Calculated properties

| crystal | symmetry | theory | energy of formation [eV/atom] |
|---|---|---|---|
| AgBr₄Cu₂ | P4̄2m, tetragonal | PBEsol | -0.42 |